Simulation summary

r2SCAN+rVV10 run on Pd2IrSr8 (space group No. 12) finished: states at the Fermi level = 0.55 per eV per atom
r²SCAN run on Zr3Ni4Ge2 (space group P-62m) finished: states at the Fermi level = 0.77 per eV per atom
r²SCAN run on InSc3B4 (space group No. 47) finished: states at the Fermi level = 0.36 per eV per atom
r²SCAN run on AuAg3La4 (space group No. 25) finished: states at the Fermi level = 0.70 per eV per atom